With r2SCAN+rVV10, we obtain for a freestanding (011)-oriented nonpolar Pbcn ZrO2 thin film with a thickness of 12 cation layers (indices in the a, b, c = 5.0, 5.6, 5.2 Å setting, adsorbate-free) (remark: not checked against measurements; the Pbcn crystal isn't quite a minimum; it may have no barrier to the lower form; only metastable; the k-mesh can miss a band edge) a two-surface average ionization energy (IE) of 6.71 eV and a mean electron affinity of the two faces of 2.04 eV.

With r²SCAN, we obtain for the (111) surface of HfC [Fm-3m] (16.1 Å slab, relaxed in the 1×1 cell, cut between atomic planes 1.34 Å apart, with Hf outermost on one side and C on the other, on the side cut with C outermost, for the outermost C atom) (remark: r2SCAN probably overstates the clean faces' magnetism; may depend on the slab's thickness) an outward relaxation relative to the bulk-terminated position of -0.76 Å, a displacement parallel to the surface from the ideal bulk site of 1.89 Å, a QTAIM atomic charge of -1.19 e, a minimum C-C distance of 1.91 Å and an on-site magnetic moment m of 0.02 μ_B.

Calculations on the gas-phase oxidative addition CuCp + H2O → CuHCp(OH) with ωB97X-D3(BJ) yield a Cu partial charge in the first reactant (Hirshfeld scheme) of 0.42 e, a bond distance d(O–H) (reactant 2, reacting bond) of 0.96 Å, a Mayer bond index for the O-H bond that reacts in the second reactant of 1.00 and an O Hirshfeld charge (reactant 2) of -0.33 e.

Calculations on He_i migration in MoN [Pnma] with PBEsol on rescaled r2SCAN geometries (remark: not checked against measurements) yield a classical energy barrier to three-dimensional migration (no ZPE) of 1.61 eV and an Em for 3D diffusion (incl. r2SCAN ZPE) of 1.58 eV.

Calculations on the band of the antisymmetric N-H stretch of weakly hydrogen-bonded NH2 bonded to Al (6 modes per cell) at the reacting site before the step N-H* + MoO2Cl2 → N-MoO2Cl* + HCl on AlN(10-10) with NH2 and H coadsorbed one per site on all first-layer Al and N atoms respectively (cell area 0.9 nm²) with r2SCAN+rVV10 (remark: not checked against measurements) yield an IR band intensity per simulation cell (electric field along the surface normal) of 1.8 km/mol.

Calculations on an N vacancy in the near-interface region of Si3N4 on polar-face GaN (a-Si3N4/GaN(0001) Ga-face, interface 1, 1.5 Å into the a-Si3N4) with TASK (remark: one site in one model; shallow levels aren't counted; the defect moves or rebonds away from this site) yield a stable charge state at the VBM of GaN of 1 e and a stable defect charge state at EF = EC of GaN of -1 e.

With r2SCAN on HSE06 geometries, we obtain for the Cr_Sn defect in cassiterite (SnO2) (charge 0, spin 1, about D2h symmetry, nucleus: Cr with 6 O at 1.93 to 1.96 Å, part of the defect and with the most spin) (remark: not checked against measurements) a ⁵³Cr quadrupolar coupling constant CQ of 32.2 MHz.

With r2SCAN molecular dynamics, we obtain for one impact of a neutral 50 eV Ar atom on fluorinated monoclinic HfO2(-111) surface with 18.3 F atoms per nm² (perpendicular impact 0.1 Å from the topmost atom (F), trajectory 0.08 Å from F at +1.8 Å relative to the top and 0.69 Å from Hf at the top, substrate T = 0 K, depth referenced to the highest host atom, negative values above it) (remark: one trajectory, not a mean) a kinetic energy of the substrate at t = 0.8 fs of 0.00 eV, a kinetic energy of the substrate at t = 5 fs of 0.00 eV, a kinetic energy of the substrate at t = 9.2 fs of 0.04 eV, a kinetic energy of the substrate at t = 13.7 fs of 2.52 eV, a kinetic energy of the substrate at t = 17.1 fs of 11.22 eV and a kinetic energy of the substrate at t = 22.4 fs of 22.17 eV.

With HSE06 on r2SCAN geometries, we obtain for an O atom (bonded to 2 In and 2 Zn; 3.83 Å from the defect) at an O vacancy holding two H (charge +2; as one H on metal and a hydroxyl; the missing O was bonded to 3 In and 1 Zn; nearest metals Zn at 1.7 Å, In at 2.0 Å, In at 2.6 Å, In at 3.0 Å and In at 3.6 Å) in amorphous indium zinc oxide with an atomic In:Zn ratio of 1:3 (remark: such values missed their lab check; a learned potential made the glass) a ¹⁷O quadrupole coupling constant (C_Q) of 2.40 MHz.

With HSE06 on r2SCAN geometries, we obtain for an O atom (bonded to 2 Ga and 2 Zn at 1.89 to 2.18 Å) in amorphous In-Ga-Zn oxide (In:Ga:Zn = 1:2:1) (defect-free, quenched sample 8) (remark: such values missed their lab check; a learned potential made the glass) a ¹⁷O quadrupole coupling constant (C_Q) of 2.95 MHz.

With r2SCAN+rVV10, we obtain for the band of the C-H stretch of CH3 bonded to N (the lower in wavenumber of 2 such; 2 modes per cell) at the reacting site before the step NMe2* → MeN=CH2* + H* (earlier: NMe2 is adsorbed alone) on bare Ru(0001) (1.0 nm² cell) (remark: such values missed their lab check in r2SCAN+rVV10) a lowest harmonic frequency in the band of 2775 cm⁻¹ and a position of the band's highest-lying mode in the harmonic approximation of 2808 cm⁻¹.

With r²SCAN, we obtain for a Ga atom (bonded to 4 O; 3.55 Å from the defect) at an O vacancy (charge 0; the missing O was bonded to 1 In, 2 Ga and 1 Zn; nearest metals In at 1.6 Å, Ga at 1.6 Å, Ga at 2.7 Å, Zn at 3.1 Å and Ga at 3.2 Å) in a-In–Ga–Zn–O with cation ratio In:Ga:Zn = 3:2:1 (remark: not checked against measurements; a learned potential made the glass; the structure isn't a minimum in HSE06; with the core hole its sign may differ) an initial-state ΔBE(Ga 1s) vs. the Ga mean in the defect-free film of -0.10 eV and a Ga 1s binding energy shift in the initial-state approximation, relative to the same atom without the defect of -0.01 eV.

Calculations on (CH3)2NNH2 adsorbed on Cl-precovered Rh(111) with 6.0 Cl atoms per nm² (surface cell area 1.01 nm²) with optB88-vdW//rev-vdW-DF2 (remark: the same calculation in rev-vdW-DF2 missed its lab check on clean surfaces) yield an adsorption energy (negative values indicate binding) of -1.69 eV and a coverage-induced change in adsorption energy from the clean surface (positive if weaker) of 0.03 eV.

With HISS, we obtain for P on Ga's site in zinc-blende GaP [F-43m] (net spin 1 μB at charge +1 and 0 μB at charge 0) (remark: one vibration describes it poorly; such values missed their lab check) a Huang-Rhys parameter for charge state +1, from the relaxed geometry of charge state 0 of 55, a ħΩ (charge +1, +1/0 configuration coordinate) of 27 meV, a Huang-Rhys parameter for charge state 0, from the relaxed geometry of charge state +1 of 14 and a ħΩ (charge 0, +1/0 configuration coordinate) of 26 meV.

Calculations on an O atom (bonded to 3 Ga; 3.24 Å from the defect) at an O vacancy holding one H (charge -1; as H on metal; the missing O was bonded to 3 Ga; nearest metals Ga at 1.9 Å, Ga at 1.9 Å, Ga at 2.0 Å, Ga at 2.6 Å and Ga at 3.2 Å) in a-Ga2O3 with LAK on r2SCAN geometries (remark: such values missed their lab check; a learned potential made the glass; metals trap two of the electrons) yield a ¹⁷O quadrupole coupling constant (C_Q) of 5.44 MHz.

Calculations on gaseous La(NH2)(OiPr)2 (name: amidodiisopropoxolanthanum) with PBE0-D3(BJ)//ωB97X-D3(BJ) (remark: not checked against measurements) yield a first vertical ionization energy of 8.00 eV, an IP_ad of 7.29 eV, a vertical electron affinity EA_v of 0.37 eV, an EA_ad of 0.46 eV and a VDE (anion) of 0.58 eV.

Calculations on the etch step (*O)SiF3 + CH3F(g) → *OCH3 + SiF4(g) (CH3F breaking the last Si-O back bond; once the site has reacted with 1 HF) on hydroxylated α-quartz SiO2(0001) (9.7 geminal silanols/nm²) (1.44 nm² surface cell) with transition-state theory on r2SCAN+rVV10 (remark: this method missed its lab check on barriers; other bonds change too) yield a log10 of the rate of passage through the TS in s⁻¹ per free site from the gas-phase reactant at 1 Torr and 25 °C of -58.7, a log10 of the rate of passage through the TS in s⁻¹ per free site from the gas-phase reactant at 1 Torr and 250 °C of -33.1, a log10 of the rate of passage through the TS in s⁻¹ per free site from the gas-phase reactant at 1 Torr and 600 °C of -19.2, a log10(k/s⁻¹) for barrier crossing from the adsorbed state at 25 °C of -55.9, a log10(k/s⁻¹) for barrier crossing from the adsorbed state at 250 °C of -27.6 and a log10(k/s⁻¹) for barrier crossing from the adsorbed state at 600 °C of -12.6.

With rev-vdW-DF2, we obtain for an ordered monolayer of the amine C10H6F17N (R-NH2 → RNH2*, R = 1H,1H,2H,2H-perfluorodecyl) on bare Cu(110) surface (coverage 3.72 molecules nm⁻², 2 per surface cell) (remark: not checked against measurements; a thicker slab binds a little more weakly) a ΔE_rxn per molecule (vs uncoated surface + gas, negative if favourable) of -1.56 eV and an areal reaction energy ΔE/A (uncoated surface and gas as reference, ΔE < 0 favorable) of -5.8 eV/nm².

With GGA-PBEsol, we obtain for the Si_i defect in cubic BAs [F-43m] (minimum-energy geometry along the jump path) (remark: a rival form or path lies close; not checked against measurements) a P_min (q = 0), lowest principal value of the elastic dipole tensor Pij (P > 0 for expansion) of 14.6 eV, a P2 (q = 0), elastic dipole tensor eigenvalue with P1 ≤ P2 ≤ P3 (positive for expansion) of 19.5 eV and a P1 in the 0 charge state (elastic dipole principal values ordered P1 ≥ P2 ≥ P3, positive for dilatation of the crystal) of 36.0 eV.

Calculations on Au on Si's site next to Bi on Si's site in diamond cubic Si [Fd-3m] (net spin 0 μB at charge 0 and 1 μB at charge -1) with r²SCAN (remark: the spin is unsure; from an extrapolated curve; such barriers missed their lab check, and real ones can be far lower) yield a classical hole-capture energy barrier from the crossing of the configuration-coordinate curves, initial charge -1 of 0.42 eV.

Calculations on the Al_Si-B_Si complex in β-Si3N4 (charge -1, spin 1/2, about Cs symmetry, nucleus: Si with 4 N at 1.71 to 1.78 Å, 1.78 Å from the atom with the most spin) with r2SCAN on HSE06 geometries (remark: the isotropic part lacks core polarization) yield a ²⁹Si Fermi contact term of 29.3 MHz and a ²⁹Si anisotropic hyperfine parameter b (with A∥ = a + 2b) of -0.50 MHz.

Calculations on an added Na atom in NbSi2 [P6222] (having replaced one Si by kick-out, that Si pushed off its site) with r²SCAN yield a local magnetic moment on Na of 0 μ_B, a defect relaxation volume of 23.9 Å³, a shortest sodium-silicon distance of 2.33 Å and a shortest sodium-niobium distance of 2.53 Å.

With r²SCAN, we obtain for nonpolar orthorhombic Pbcn HfO2 co-doped with 6.25% Al on the cation sublattice and 3.12% H on the anion sublattice (unstressed, disorder represented by a single Hf30Al2O62H2 quasirandom cell) (remark: not checked against measurements) a smallest pseudocubic lattice constant of 4.895 Å, a middle pseudocubic lattice parameter of 5.187 Å and a long-axis lattice parameter of the pseudocubic cell of 5.709 Å.

With r²SCAN, we obtain for H interstitial near the interfaces of HfO2 on SiO2 on Si(001) (2.8 Å into the amorphous SiO2 from interface 3, the second interface of SiO2 with HfO2, bonded to 1 O at charge +1, bonded to 1 Si at charge -1, Fermi level at the VBM of Si, against H2 molecules) (remark: one site in one model; not checked against measurements) a formation energy (q = +1) of 0.24 eV.